r2SCAN predicts that an O atom (bonded to 2 In and 2 Ga; 2.51 Å from the defect) at an O vacancy holding one H (charge +1; as H on metal; the missing O was bonded to 2 In and 2 Ga; nearest metals In at 1.9 Å, Ga at 2.0 Å, In at 2.1 Å, Ga at 2.9 Å and Ga at 3.6 Å) in a-InGaO (In:Ga = 2:1) (remark: such values missed their lab check; a learned potential made the glass; includes a lasting rearrangement of the glass) has an electric quadrupole coupling constant C_Q of the O-17 nucleus of 1.06 MHz and an electric field gradient asymmetry parameter of 0.73.

HSE06 on r2SCAN geometries gives an O atom (bonded to 1 In and 3 Zn; 3.78 Å from the defect) at an O vacancy (charge +2; the missing O was bonded to 4 Zn; nearest metals Zn at 2.0 Å, Zn at 2.1 Å, Zn at 2.3 Å, Zn at 2.5 Å and Zn at 3.5 Å) in a-InZnO (In:Zn = 1:2) (remark: such values missed their lab check; a learned potential made the glass; includes a lasting rearrangement of the glass) an electric quadrupole coupling constant C_Q of the O-17 nucleus of -3.20 MHz.

r2SCAN predicts that an O atom (bonded to 2 In and 2 Ga; 2.88 Å from the defect) at an O vacancy holding two H (charge 0; as two H on metals; the missing O was bonded to 2 Ga; nearest metals Ga at 1.7 Å, Ga at 1.9 Å, Ga at 2.6 Å, In at 3.4 Å and In at 3.5 Å) in a-InGaO (In:Ga = 1:2) (remark: such values missed their lab check; a learned potential made the glass; includes a lasting rearrangement of the glass; the sign means little, as η is near 1) has an electric quadrupole coupling constant C_Q of the O-17 nucleus of -2.53 MHz and an electric field gradient asymmetry parameter of 0.96.

HSE06 on r2SCAN geometries predicts that an O atom (bonded to 1 In, 1 Ga and 2 Zn; 2.80 Å from the defect) at interstitial H (charge -1; as a hydroxyl; nearest metals Ga at 2.4 Å, Zn at 2.6 Å, In at 2.8 Å, Ga at 3.0 Å and Ga at 3.1 Å) in amorphous multicomponent oxide with In, Ga and Zn cations in a mole ratio of 2:3:1 (remark: such values missed their lab check; a learned potential made the glass; metals trap two of the electrons, and in HSE06 such forms are almost never as stable as charge +1; includes a lasting rearrangement of the glass) has an electric quadrupole coupling constant C_Q of the O-17 nucleus of 2.67 MHz.

r2SCAN gives an O atom (bonded to 4 In at 2.13 to 2.28 Å) in amorphous multicomponent oxide with In, Ga and Zn cations in a mole ratio of 3:2:1 (defect-free, quenched sample 3) (remark: such values missed their lab check; a learned potential made the glass) an electric quadrupole coupling constant C_Q of the O-17 nucleus of 1.79 MHz and an electric field gradient asymmetry parameter of 0.54.

LAK on r2SCAN geometries predicts that an O atom (bonded to 2 Ga and 1 Zn; 3.39 Å from the defect) at interstitial H (charge -1; as a hydroxyl; nearest metals Zn at 2.5 Å, Zn at 2.6 Å, Zn at 3.0 Å, Ga at 3.0 Å and Zn at 3.2 Å) in a-GaZnO (Ga:Zn = 1:1) (remark: such values missed their lab check; a learned potential made the glass; metals trap two of the electrons) has an electric quadrupole coupling constant C_Q of the O-17 nucleus of 4.52 MHz.

HSE06 on r2SCAN geometries gives an O atom (bonded to 4 In; 3.19 Å from the defect) at interstitial H (charge +1; as a hydroxyl; nearest metals In at 2.7 Å, Zn at 2.7 Å, In at 2.8 Å, In at 2.9 Å and In at 3.2 Å) in a-InZnO (In:Zn = 5:1) (remark: such values missed their lab check; a learned potential made the glass; includes a lasting rearrangement of the glass) an electric quadrupole coupling constant C_Q of the O-17 nucleus of -1.57 MHz.

r2SCAN predicts that an O atom (bonded to 1 In and 3 Zn; 3.13 Å from the defect) at interstitial H (charge -1; as H on metal; nearest metals Zn at 1.8 Å, In at 1.9 Å, Zn at 2.3 Å, Zn at 2.9 Å and In at 3.5 Å) in amorphous In-Zn oxide (In:Zn = 2:1) (remark: such values missed their lab check; a learned potential made the glass; usually not the lowest form at this charge) has an electric quadrupole coupling constant C_Q of the O-17 nucleus of 2.06 MHz and an electric field gradient asymmetry parameter of 0.37.